Simulation summary

| formula | space group | case | method | remark | result |
|---|---|---|---|---|---|
| GdTaO4 | P2/c | (010) surface, 16.4 Å film | r2SCAN | - | highest spin moment of any atom 6.751 μB |
| Ba2V3O9 | No. 4 | - | PBEsol+SOC | - | highest spin moment of any atom 0.915 μB; maximum magnitude of the site-projected orbital moment 0.038 μB |
| FePdNi6 | No. 187 | point defect Fe_{Ni}[0] (site 1 of 2), supercell size: 24 atoms | HSE06 | - | highest spin moment of any atom 3.488 μB |
| CuF3 | C2/m | sheet, 1 layer | PBEsol+SOC | - | highest spin moment of any atom 1.046 μB; maximum magnitude of the site-projected orbital moment 0.088 μB |
| Cs2NiCl5 | I4mm | - | PBEsol+SOC | - | highest spin moment of any atom 0.650 μB; maximum magnitude of the site-projected orbital moment 0.018 μB |
| Li7TaO6 | R3 | Al substituting for Li (site 1 of 3), 1 in 14 | PBEsol | doubtful: two programs disagree under PBEsol | highest spin moment of any atom 1.050 μB |
| Mg2VO3 | No. 71 | - | r2SCAN | - | highest spin moment of any atom 2.283 μB |
| manganese hexafluorotitanate | No. 225 | (001)-oriented surface, film 7.9 angstroms in thickness | HSE06 | - | highest spin moment of any atom 4.385 μB |
| CrTe2I | No. 12 | - | TASK | - | highest spin moment of any atom 3.325 μB |
| GdGa3O6 | No. 12 | - | MS1 | - | highest spin moment of any atom 6.819 μB |
| NiSiO3 | C2/c | (001) surface, 7.3 Å film | BEEF-vdW | - | highest spin moment of any atom 1.610 μB |
| Mg3VO4 | No. 65 | - | PBEsol+U | - | highest spin moment of any atom 2.612 μB |
| VSnS4 | No. 31 | 2D sheet, layer count 2 | r2SCAN+rVV10 | - | highest spin moment of any atom 1.138 μB |
| Ni2VPO7 | No. 8 | point defect Pd_{Ni}, site fraction 1/6 | DD-r2SCANH | - | highest spin moment of any atom 1.770 μB |
| Na2ScCrSe4 | No. 10 | - | GAM | - | highest spin moment of any atom 3.340 μB |
| ScHf2NbO8 | C2 | F substituting for O (4-fold site), 1 in 16 | PBEsol | doubtful: the result may have an error that comes from the set-up or the analysis | highest spin moment of any atom 0.380 μB |
| yttrium orthoaluminate | No. 62 | point defect W_{Al}, site fraction 1/8 | LDA | doubtful: differences from other cells or methods may come from unequal k-meshes, smearings or other settings | highest spin moment of any atom 1.767 μB |
| strontium tellurate | No. 88 | point defect V_{Te}[0], supercell size: 24 atoms | r2SCAN | doubtful: two programs disagree under PBEsol | highest spin moment of any atom 1.313 μB |
| BaRuO4F | No. 12 | - | r2SCAN | - | highest spin moment of any atom 0.451 μB |
| WCl3Br | No. 12 | point defect Se_{Br}, site fraction 1/6 | r2SCAN+D3(BJ) | - | highest spin moment of any atom 0.250 μB |
| Mg4NiO5 | C2/m | - | r2SCAN | - | highest spin moment of any atom 1.665 μB |
| CsRbIrClBr5 | No. 44 | - | SCAN+rVV10 | - | highest spin moment of any atom 0.689 μB |
| GdCuO3 | No. 62 | (100)-oriented surface, film 9.4 angstroms in thickness | PBEsol | - | highest spin moment of any atom 6.868 μB |
| HfTi3VN5 | No. 8 | point defect Vac_{Ti}[0] (site 3 of 3), supercell size: 30 atoms | HISS | - | highest spin moment of any atom 1.903 μB |